Computed values

B-doped rocksalt Ga₀.₇₅Sc₀.₂₅N with 2.08% of the cation sites substituted (stress-free, one quasi-random Ga35Sc12BN48 cell) was studied in r²SCAN (remark: the same calculation in r2SCAN+rVV10 missed its lab check), where its energy relative to the wurtzite phase equals 516.1 meV per formula unit.
Within r2SCAN+rVV10, a Mo atom (bonded to 2 O and 2 Cl, and to 2 Cu of the surface) of intact adsorbed MoO2Cl2 on bare Cu(111) (coverage 1.14 per nm²) (remark: partly dissociated, with a bond stretched by over 18%; at best metastable, as a reacted form is lower) is found to have a height above the adsorbate-free surface's top heavy atom of 2.2 Å.
the OH⁻ + VO(OH)₂ fragmentation channel in DEA to gaseous VO(OH)₃ was studied in PBE0-D3(BJ)//ωB97X-D3(BJ) (remark: not checked against measurements), where its thermochemical threshold energy at 0 K equals 2.33 eV.
Bis(cyclopentadienyl)ruthenium adsorbed on a full inhibitor layer of acetic acid (bound by AcOH + OH* → C2H3O2* + H2O; 3.4 per nm²) on a-SiO₂ slab with 4.1 surface OH per nm² (1.45 nm² cell, gas at 10 Pa) was studied in transition-state theory on optB88-vdW//r2SCAN+rVV10 (remark: not checked against measurements; one patch of a glass that a learned potential made; the slab has a lower form; with estimated vibrations), where its log10 of the equilibrium fractional coverage by the intact molecule, ignoring reactions (250 °C) equals -4.9.